Computed values

Task: estimate the GGA-PBEsol result for Zn₂Ge₂AsP₂Sb (space group No. 1).
Answer: E_f -0.10 eV atom⁻¹

Task: estimate the vdW-DF2 result for SbAl₂NAs₂ (space group No. 44) (remark: doubtful: it includes the strain energy of another functional's geometry).
Answer: E_f -0.18 eV atom⁻¹

Q: What does GGA-PBEsol give for Ti7Sb (space group I4/mmm)?
A: The E_f is -0.18 eV atom⁻¹.

Q: What does PET-OMat-S (machine-learned potential) give for NpSbS (space group No. 129)?
A: The E_f is -0.93 eV atom⁻¹.